DFT results

aqueous cleavage of the Si-Sb bond of SiH2(OH)-SbH2 (a cluster model of antimony-doped silicon) by F⁻, plus 3 explicit H2O, etchant conc. 1 M, proceeding associatively | ωB97M-V/SMD//B3LYP-D4 (remark: this method missed its lab check) | electronic energy of the product complex relative to the separated reactants: -91.3 kJ/mol
polar o-Hf0.5Zr0.5O2 with 6.25% of the cations replaced by Ce, biaxially strained (+3%) (001) film, one Hf15Zr15Ce2O64 special quasi-random supercell, monodomain state, direction 1 the long axis and direction 3 the polar axis, with P measured from fluorite | r2SCAN+rVV10 | clamped-ion piezoelectric constant e33: 0.56 C/m² | internal-strain part of the piezoelectric constant e33: -3.21 C/m² | clamped-ion elastic constant C33: 401 GPa